Calculated properties

the second transition state in the aqueous cleavage of the Hf-N bond of HfF3-NHHf(OH)3 (a cluster model of the oxidised surface of a nitride of Hf) by HF2⁻, 3 further explicit waters, etchant at 1 mol/L, a path on which the metal first binds the new group; at this point: Hf-F forms and H transfer | ωB97M-V/SMD//B3LYP-D4 | Wiberg index of the scissile Hf–N bond to the leaving group: 0.49 | intrinsic atomic orbital (IAO) charge on the Hf center: 1.85 e | IAO partial charge of the leaving nitrogen atom: -1.00 e | WBI(Hf–F, forming): 0.09